| crystal | symmetry | system | theory | remark | defect formation energy [eV] |
|---|---|---|---|---|---|
| tetragonal MoPtNi₂ | I4/mmm, #139 | neutral V_Pt defect, 32-atom cell, from the pure elements | r2SCAN | - | 2.42 |
| Ti3TaGe2Si6 | C222 | neutral Ti vacancy (next to 4 Ge and 6 Si), 48-atom cell, from the pure elements | PET-MAD-S 1.6 (machine-learned potential) | - | 3.67 |
| rhombohedral RbLi₂YCl₆ | R3̄, #148 | neutral V_Y defect, 40-atom cell, from the pure elements | MACE-MPA-0 (machine-learned potential) | - | 12.06 |
| Ba2SrNBi | P4/mmm | neutral Li interstitial, 30-atom cell, from the pure elements | BEEF-vdW | doubtful: it includes the strain energy of another functional's geometry | 1.02 |
| tetragonal Ga₅As₄Sb | I4̄, #82 | neutral Asᵢ defect, 40-atom cell, from the pure elements | r2SCAN | - | 3.44 |
| monoclinic Ta₃MoAs₃P | Cm, #8 | neutral V_Ta defect (site 3 of 3), 24-atom cell, from the pure elements | rev-vdW-DF2 | doubtful: it includes the strain energy of another functional's geometry | 2.15 |
| Y3AlN | Cmcm | neutral Y vacancy (15-fold site), 30-atom cell, from the pure elements | r2SCAN+SOC | - | 2.81 |
| tetragonal CdHgS₂ | I4̄2d, #122 | neutral Cd_Hg defect, 32-atom cell, from the pure elements | SevenNet-0+D3(BJ) (machine-learned potential) | - | -0.98 |
| trigonal Ba₃OS₂ | P3̄m1, #164 | neutral V_S defect, 24-atom cell, from the pure elements | MACE-MPA-0 (machine-learned potential) | - | 3.95 |
| cubic ScNbRuRh | F4̄3m, #216 | neutral Sc_Ru defect, 32-atom cell, from the pure elements | r2SCAN+SOC | - | 1.85 |
| Pd3Sb2S2 | I213 | neutral Pd-on-Sb antisite, 28-atom cell, from the pure elements | HSE06 | doubtful: it includes the strain energy of another functional's geometry | 0.42 |
| tetragonal CaMgSn₆ | P4/mmm, #123 | neutral Ca_Mg defect, 32-atom cell, from the pure elements | r2SCAN | - | -1.94 |